Computed values

| Formula | Case | Method | Remark | Result |
|---|---|---|---|---|
| the gas-phase dissociation GaCl2(dmae) → GaCl2 + dmae | dmae: 2-dimethylaminoethoxo | r²SCAN-D4//ωB97X-D3(BJ) | not checked against measurements | D_0 4.37 eV |
| amorphous indium zinc oxide with an atomic In:Zn ratio of 1:3 | O atom (bonded to 1 In and 2 Zn; to 2 In and 2 Zn without the defect; 2.83 Å from the defect) at an O vacancy (charge +2; the missing O was bonded to 4 Zn; nearest metals Zn at 2.4 Å, Zn at 2.5 Å, Zn at 2.6 Å, Zn at 2.6 Å and Zn at 3.3 Å) | LAK on r²SCAN geometries | such values missed their lab check; a learned potential made the glass; includes a lasting rearrangement of the glass | NQCC C_Q for ¹⁷O 3.20 MHz |